When AuAlS₂ (1 0 1) [No. 84] (4.2 Å slab) is calculated with r2SCAN+SOC (remark: doubtful: it includes the strain energy of another functional's geometry), the surface energy is 0.42 J/m².